{"formula": "aluminium nitride (AlN)", "case": "oxygen-hydrogen pair (O_N–Hᵢ), net spin moment: 0 μB for charge +2, 1 μB for charge +1, metastable defect configuration for charge +2", "xc": "DD-r2SCAN", "remark": "one charge is never the lowest (negative U); the pair isn't bound at some charges; such values missed their lab check", "relaxation energy in charge state +2, from the equilibrium geometry of charge state +1 [eV]": 3.84}
{"formula": "HfO2", "sg": "Pca21", "case": "C on O's site, on the O site with 4 Hf neighbours at a mean 2.18 Å, net spin 0 μB at charge +4 and 1 μB at charge +3, in a metastable form at charge +3", "xc": "DFT-r2SCAN", "remark": "it has rearranged away from the named sites; from an extrapolated curve; such values missed their lab check", "relaxation energy in charge state +3, from the equilibrium geometry of charge state +4 [eV]": 1.17, "HR factor, q = +3, starting at the q = +4 geometry": 55}
{"formula": "HfZrO4", "sg": "Pc", "case": "N on O's site, on the O site with 2 Hf + 1 Zr neighbours at a mean 2.11 Å, net spin 1 μB at charge +2 and 0 μB at charge +1, in a metastable form at charge +1", "xc": "DD-r2SCAN", "remark": "such values missed their lab check", "relaxation energy in charge state +2, from the equilibrium geometry of charge state +1 [eV]": 1.30, "HR factor, q = +2, starting at the q = +1 geometry": 31, "effective vibrational quantum ħΩ at charge +2 along the generalized coordinate Q between charge states +2 and +1 [meV]": 36, "relaxation energy in charge state +1, from the equilibrium geometry of charge state +2 [eV]": 1.26, "HR factor, q = +1, starting at the q = +2 geometry": 34, "effective vibrational quantum ħΩ at charge +1 along the generalized coordinate Q between charge states +2 and +1 [meV]": 32}